Task: estimate the AM05 result for n = 3 Ruddlesden–Popper Sr4Ti3O10 (-1.6% biaxial strain parallel to (110)).
Answer: calculated smallest direct gap 2.073 eV

Task: estimate the PET-OMat-S (machine-learned potential) result for Zn4SSeTe2 in #8.
Answer: lowest optical phonon at the zone centre (negative if imaginary) 37.91 cm⁻¹